Computed values

compound  space group  functional  formation energy [eV/atom]
triclinic Co-Sn compound Co₂Sn₁₃  #2  r2SCAN  0.1
orthorhombic rubidium cerium cobalt fluoride RbCeCoF₆  #74  r2SCAN+U  -3.4
Rb2HgNpCl6  R-3  r2SCAN+rVV10  -2.0
monoclinic manganese iridium telluride MnIrTe₄  #10  r2SCAN+rVV10  -0.3